Computed values

Formula  System  Functional  Remark  Result
hydrogen interstitial near the heterointerface of an amorphous HfO₂ film on amorphous SiO₂  host a-SiO₂, depth from interface 2: 0.4 Å, bonded neighbors: 1 O at q = +1, 1 Si at q = -1, Fermi level: VBM of a-HfO₂, reservoir: H₂ molecules  r²SCAN  one site in one model; not converged with the cell's size; its depth differs with its charge; not checked against measurements  defect formation energy in charge state -1 3.14 eV
Si substituting for Al at the Σ7 (321)[-111] symmetric tilt grain boundary in CsCl-type RuAl  1.0 solute atoms per nm²  r²SCAN + Landauer transport  this method missed its lab check on pure metals' clean boundaries; may not be converged  RA_doped − RA_clean -0.020 fΩ m²; ASR (area-specific resistance) 1.10 fΩ m²; average reflection probability R 60.0 %; Landauer conductance per unit area 0.5475 ×10¹⁵ S/m²
AlN(0001), with NH2 on three in four of the top Al atoms and NH3 on the rest, carrying the product of Mo(CO)6 → Mo(CO)5* + CO  reaction Mo(CO)5* + H2 → Mo(CO)4(H2)* + CO, cell footprint 1.00 nm², gas pressure set to 10 Pa  transition-state theory on ωB97M-V//r²SCAN+rVV10  not checked against measurements; a lower path may exist; the ligand could probably leave far faster unaided; the polar slab has an unscreened field; the saddle may be that of another motion  log10 of the net rate per site in s⁻¹ at 150 °C, ignoring competing reactions -7.1; log10 of the net rate per site in s⁻¹ at 250 °C, ignoring competing reactions -4.3; log10 of the net rate per site in s⁻¹ at 350 °C, ignoring competing reactions -2.4; log10 of the net rate per site in s⁻¹ at 450 °C, ignoring competing reactions -1.0
gas-phase reaction TeHCl → Te + HCl  -  transition-state theory on PBE0-D3(BJ)  not checked against measurements; the products need a change of spin  log10 of the high-pressure-limit rate constant in s⁻¹ at 200 °C -4.1; log10 of the high-pressure-limit rate constant in s⁻¹ at 300 °C -1.1; log10 of the high-pressure-limit rate constant in s⁻¹ at 400 °C 1.1
a-In-Zn-O (cation ratio In:Zn = 1:1)  O atom (bonded to 1 In and 2 Zn; to 1 In and 3 Zn without the defect; 3.70 Å from the defect) at interstitial H (charge -1; as a hydroxyl; nearest metals Zn at 2.7 Å, In at 2.7 Å, In at 2.8 Å, Zn at 2.8 Å and In at 3.0 Å)  HSE06 on r²SCAN geometries  such values missed their lab check; a learned potential made the glass; it may ionize in a larger cell; metals trap two of the electrons, and in HSE06 such forms are almost never as stable as charge +1; includes a lasting rearrangement of the glass  electric quadrupole coupling constant C_Q of the O-17 nucleus 3.78 MHz
rutile TiO2 with 1 Si for Ti in 8 formula units  (001) film at +2% biaxial strain, space group C2, the ideal rutile cell's axes a ≤ b  r²SCAN+rVV10  not checked against measurements; functionals disagree on how polar it is; undoped rutile TiO2 comes out much too soft; includes local shifts around the defects  mean polar displacement Δ_Ti along a 0.004 Å; average b-axis polar displacement of titanium atoms 0.004 Å; average c-axis polar displacement of titanium atoms 0.000 Å
S substituting for Si at the (112)[1-10] symmetric tilt grain boundary in C11b MoSi2  substituting on the most open Si site, one solute atom per 0.82 nm²  r²SCAN  not checked against measurements  E_seg vs. substitutional solute in bulk MoSi₂ (E_seg < 0: segregation favored) -0.50 eV
the gas-phase dissociation Si(NMe2)2(OMe) → Si(NMe2)2 + OCH3  -  r²SCAN-D4//ωB97X-D3(BJ)  not checked against measurements  D_0 2.94 eV